First-principles data

Task: estimate the r²SCAN+rVV10 result for the reaction Hf(OiPr)4 → Hf(OiPr)3* + OiPr* (Hf(OiPr)4 = tetraisopropoxohafnium) on clean W(110) (slab cell with a surface area of 1.48 nm²).
Answer: q_B(reacting W, TS) from Bader charge analysis 0.40 e, q_B(reacting Hf, TS) from Bader charge analysis 2.13 e and q_B(reacting O, TS) from Bader charge analysis -1.17 e